Computed values

According to rev-vdW-DF2//r2SCAN+rVV10, the reaction O-Fe(C5H5)* + NH3 → O-Fe(NH2)* + CpH (co-reactant's ligand exchange; following O-H* + FeCp2 → O-Fe(C5H5)* + CpH; the grafted Fe is bonded to one O and one OH of the surface) on α-cristobalite SiO2(101) surface with a single-silanol density of 4.9 nm⁻² (lateral cell area of 1.63 nm²) (remark: r2SCAN+rVV10 missed its lab check on barriers; a lower path may exist) has a barrier height referenced to the adsorbed state of 1.45 eV, a relative energy of the transition state (zero = separated reactants) of 0.58 eV, an activation energy of the reverse reaction starting from the adsorbed products of 0.97 eV and an overall activation energy, largest rise from any state to a later one, with desorption included of 1.50 eV.
At the ωB97M-V//r2SCAN+rVV10 level, the ligand transfer Cl* + CH3COOH → CH3COO* + HCl, which hands CH3COO to a top Cu atom (originally bonded to 3 Cl) on CuCl(110) (1.60 nm² cell) (remark: r2SCAN+rVV10 missed its lab check on barriers; no saddle was found; the ligand ends on another atom; the product has a lower form; the whole slab distorted, so it may not be the real surface) shows an E(TS) − E(adsorbed state) of 1.85 eV.
According to rev-vdW-DF2 on r2SCAN+rVV10 geometries, the reaction B-O + H2 → B-H + H-O of one molecule with one B-O bond in borosilicate glass (BSG) with 4 B atoms per 15 Si atoms (Si30B8O72 cell) (bond with min. ETS among those tested) (remark: barely checked against measurements; the glass is a bond-switching model; probably about 0.2 eV too low, to judge by coupled cluster on molecules) has an energy barrier relative to the most stable pre-reaction complex at the bond of 1.80 eV.
According to rev-vdW-DF2//r2SCAN+rVV10, the etch step *Zn + *SH + HCl(g) → *Zn-Cl + H2S(g) (HCl turning SH into H2S) on sphalerite-type ZnS(110) with one H2S per topmost Zn, of which one third are split into SH and H (A = 1.22 nm² per surface cell) (remark: not checked against measurements; the reference surface relaxed to a lower form) has an E(TS) − E(adsorbed state) of 0.41 eV, an apparent activation barrier relative to the separated reactants of 0.08 eV and an energy barrier of the back reaction from an intermediate of 0.04 eV.